Simulation summary

perovskite-phase SrTiO$_3$ with Sn occupying 5 of the Ti sites in 8 formula units, one quasi-random cell, stress-free; DFT (LDA) (remark: not checked against measurements); energy with respect to 0.375 SrTiO$_3$ + 0.625 SrSnO$_3$ in their perovskite phases: 37.1 meV per formula unit